Simulation summary

manganese cluster containing 5 atoms, supported on iridium(111), adsorbed without reacting with the surface
functional: RPBE
remark: the same calculation in r2SCAN+rVV10 missed its lab check
energy difference between heaped or upright and flat-lying structures (former minus latter): 1.27 eV

the third transition state in the aqueous cleavage of the Si-O bond of Si(OH)3-OH by acid hydrolysis with H3O⁺, 6 further explicit waters, etchant at 1 mol/L, associative path; at this point: Si-O breaks
functional: ωB97M-V/SMD//B3LYP-D4
Si-O Wiberg bond order (bond to the leaving group): 0.19
IAO-derived charge of the silicon center: 1.92 e
partial charge on the leaving oxygen from intrinsic atomic orbital analysis: -0.74 e

cubic molybdenum in Im3̄m, (100) cleavage through a layer of substitutional Cu on Mo sites, Cu areal density 2.52 nm⁻², i.e. 1 per 4 in-plane primitive cells, uncharged cell, interlayer spacing 1.58 Å at the cut
functional: r²SCAN+rVV10 on r²SCAN geometries
remark: the same calculation in r2SCAN missed its lab check; r2SCAN probably overstates the clean faces' magnetism
change in relaxed work of separation per Cu atom (bulk-to-surface segregation energy, negative if embrittling): -1.97 eV
relative change in relaxed cleavage energy compared with the pristine crystal: -10.6 %

cubic magnesium oxide in Fm3̄m, substitutional Sn impurity at the Mg site (Sn_{Mg}), N↑ − N↓ equivalent to 0 μB at q = +2 and 1 μB at q = +1
functional: HISS
remark: one charge is never the lowest (negative U); this method missed its lab check
charge-state transition level (2+/+) referenced to the VBM: 5.57 eV
charge-state transition level (2+/+) under the CBM: 2.24 eV

AlCl3 adsorbed on Al/Ni-terminated NiAl(110) precovered with 3.2 PF3 per nm², 0.94 nm² cell
functional: rev-vdW-DF2
minimum bond length from adsorbed-species aluminum to surface nickel: 2.33 Å
shortest Al_ads–Al_surf distance: 3.07 Å
minimum bond length from adsorbed-species chlorine to surface aluminum: 2.48 Å
longest Al-Cl bond length in the adsorbate: 2.26 Å

Ta(CH₃)* → Ta(CH₂)* + H* on the N-terminated ε-TaN(101̄1) surface
functional: rev-vdW-DF2
remark: this method missed its lab check
energy barrier for the surface reaction from the adsorbed initial state: 0.38 eV

a-InGaO (In:Ga = 1:2), Ga atom (bonded to 4 O; 3.93 Å from the defect) at interstitial H (charge -1; as a hydroxyl; nearest metals Ga at 2.4 Å, Ga at 2.6 Å, In at 2.6 Å, Ga at 2.7 Å and In at 3.0 Å)
functional: HSE06 on r²SCAN geometries
remark: such values missed their lab check; a learned potential made the glass; metals trap two of the electrons, and in HSE06 such forms are almost never as stable as charge +1
nuclear quadrupole coupling constant C_Q of ⁷¹Ga: 19.7 MHz

gas-phase ligand exchange Ir(acac)3 + BH3 → IrH(acac)2 + BH2OC(CH3)(CHC(CH3)(O)), acac: acetylacetonate
functional: transition-state theory with Eckart tunneling on ωB97M-V//ωB97X-D3(BJ)
remark: not checked against measurements
log10 of the per-collision reaction probability at 100 °C in the high-pressure limit: -7.4
log10 of the per-collision reaction probability at 200 °C in the high-pressure limit: -6.7
log10 of the per-collision reaction probability at 300 °C in the high-pressure limit: -6.3
log10 of the per-collision reaction probability at 400 °C in the high-pressure limit: -6.0

elementary step Ru(CH₂CHCHCH₂)(CO)₃* → Ru(CH₂CHCHCH₂)(CO)₂* + CO* on Ru(0001) in the presence of 7.5 preadsorbed CO per nm², surface cell area 1.59 nm²
functional: RPBE//rev-vdW-DF2
remark: the saddle has no imaginary mode on a rigid slab; the reactant is unbound in this method, so this means little; the top lies below the separated reactants or products
energy barrier for the surface reaction from the adsorbed initial state: -0.04 eV

Al_Zr near the a-ZrO₂/a-Al₂O₃ interface, 2.7 Å deep in the a-ZrO₂ layer measured from interface 1, bonded to 8 O
functional: HSE06 hybrid DFT
remark: one site in one model; a metastable level; includes a wider rearrangement of the stack; involves a charge at which the stack's own anions bond to each other; this method missed its lab check; includes rebonding
mass-weighted displacement ΔQ between charge states +1 and 0: 12.8 amu^½ Å

CO adsorbed on H-terminated 4H-SiC(0001̄), with one H on each top C atom, 1.02 intact molecules per nm²
functional: HSE06-D3//r²SCAN+rVV10
remark: not checked against measurements
adsorption energy, defined as E(adsorbate/surface) − E(surface) − E(free adsorbate): -0.14 eV

Si (001) (2×1 phase, H-capped elsewhere), band of the Ge-C stretch of CH3 bonded to Ge (one mode per cell) at the reacting site after the step SiH3CH3(g) → SiH3* + CH3* (at the two atoms of one dimer (bare Ge and bare Ge)), cell area 2.4 nm²
functional: r²SCAN+rVV10
remark: the product may have lower forms
harmonic wavenumber: 568 cm^-1
harmonic frequency with H replaced by D: 522 cm^-1

the aqueous cleavage of the Zr-O bond of Zr(OSiH3)2(OH)-OSiH3 (a cluster model of a silicate of Zr) by OH⁻, 3 further explicit waters, etchant at 1 mol/L, hydrolysis
functional: ωB97M-V/SMD//B3LYP-D4
remark: this method missed its lab check; the vibrations don't confirm a saddle; the metal has fewer neighbors than in many solids, so may react far more easily than its film; the metal may hold too few waters; ωB97M-V's barriers on metals are below measured ones; forms with a further bridge, which can be much lower, were left out
ΔG‡(25 °C, largest rise from reactants or any earlier minimum): 53.6 kJ mol⁻¹
log10 of the Eyring rate constant per bond (s⁻¹) at 25 °C and 1 M etchant: 3.4

a CuInP2S6-type monolayer of AgSbP2Se6, relaxed from a polar start, dipole pointing down
functional: HSE06 on r²SCAN+rVV10 geometries
remark: not checked against measurements; it has no polar well
calculated energy gap: 2.05 eV

antipolar orthorhombic (Pbca) Hf0.5Zr0.5O2 with Zn on 3.12% of the cation sites and compensating vacancies on 1.56% of the O sites, clamped to the polar phase's (001) plane at 0% biaxial strain, in its own lowest orientation, one quasi-random Zr16Hf15ZnO63 cell
functional: r²SCAN+rVV10
V per cation: 33.45 Å³
mean in-plane stress (tensile positive): 1.7 GPa

amorphous In-Ga-Zn-O (In:Ga:Zn = 3:2:1), In atom (bonded to 5 O; to 6 O without the defect; 2.33 Å from the defect) at an O vacancy holding two H (charge +2; as one H on metal and a hydroxyl; the missing O was bonded to 2 In and 2 Ga; nearest metals Ga at 1.7 Å, In at 2.3 Å, In at 2.4 Å, Ga at 2.6 Å and In at 3.5 Å)
functional: LAK on r²SCAN geometries
remark: such values missed their lab check, which had only other elements; a learned potential made the glass
indium-115 quadrupolar coupling C_Q: -208 MHz